Calculated properties

OH-terminated α-cristobalite SiO$_{2}$(101) with 4.9 OH nm⁻² as single silanols, reaction B-O-H* + Sn(NMe2)4 → B-O-Sn(NMe2)3* + HNMe2 (next cycle's ligand exchange; following O-H* + BCl3 → O-BCl2* + HCl and then O-BCl2* + H2O → O-BCl(OH)* + HCl and then O-BCl(OH)* + H2O → O-B(OH)2* + HCl; the grafted B is bonded to one O of the surface), simulation cell of area 1.63 nm² / transition-state theory on rev-vdW-DF2//r2SCAN+rVV10 (remark: r2SCAN+rVV10 missed its lab check on barriers; a lower path may exist; the products lie above the transition state) / common logarithm of the rate coefficient in s⁻¹ for reaction from the adsorbed state at T = 100 °C 8.9 / common logarithm of the rate coefficient in s⁻¹ for reaction from the adsorbed state at T = 200 °C 9.6 / common logarithm of the rate coefficient in s⁻¹ for reaction from the adsorbed state at T = 300 °C 10.0 / common logarithm of the rate coefficient in s⁻¹ for reaction from the adsorbed state at T = 400 °C 10.3
hydroxylated monoclinic HfO$_{2}$(-111) surface bearing 2.3 terminal OH and 2.3 bridging OH per nm², reaction O-H* + O-SiCl3* → (O)2SiCl2* + HCl (later ligand exchange; following O-H* + SiCl4 → O-SiCl3* + HCl; the grafted Si is bonded to two O of the surface), simulation cell of area 1.31 nm² / transition-state theory on r2SCAN+rVV10 (remark: this method missed its lab check on barriers; other bonds change too; the forward barrier counts from a state in which a bond has already changed; the products lie above the transition state; the saddle may be that of another motion) / log₁₀ of the barrier-crossing rate constant (s⁻¹) from an intermediate at 100 °C -2.8 / log₁₀ of the barrier-crossing rate constant (s⁻¹) from an intermediate at 200 °C 0.7 / log₁₀ of the barrier-crossing rate constant (s⁻¹) from an intermediate at 300 °C 3.0 / log₁₀ of the barrier-crossing rate constant (s⁻¹) from an intermediate at 400 °C 4.6
clean InN(0001)-2×2 with In adatoms, reaction N2H4(g) → NH2* + NH2* (dissociative adsorption; NH2 goes to the In rest atom and NH2 to the In adatom) at an adatom and the nearest rest atom (bare In and bare In), 1.30 nm² cell / transition-state theory on HSE06-D3(BJ)//r2SCAN+rVV10 (remark: r2SCAN+rVV10 missed its lab check on barriers; a structure isn't fully relaxed; its electronic state is in doubt) / log10 of the rate coefficient in s⁻¹ for crossing the barrier out of the adsorbed state at 400 °C 3.3 / log10 of the rate coefficient in s⁻¹ for crossing the barrier out of the adsorbed state at 550 °C 5.3 / log10 of the rate coefficient in s⁻¹ for crossing the barrier out of the adsorbed state at 700 °C 6.6
hydroxylated bixbyite In$_{2}$O$_{3}$(111) with 3.4 bridging OH/nm², reaction O-H* + O-In(NMe2)2* → (O)2In(NMe2)* + HNMe2 (later ligand exchange; following O-H* + In(NMe2)3 → O-In(NMe2)2* + HNMe2; the grafted In is bonded to two O of the surface), surface supercell of 1.78 nm² / transition-state theory on ωB97M-V//r2SCAN+rVV10 (remark: r2SCAN+rVV10 missed its lab check on barriers; the products lie above the transition state) / log10[k(100 °C)/s⁻¹] 11.5 / log10[k(200 °C)/s⁻¹] 11.8 / log10[k(300 °C)/s⁻¹] 11.9 / log10[k(400 °C)/s⁻¹] 12.1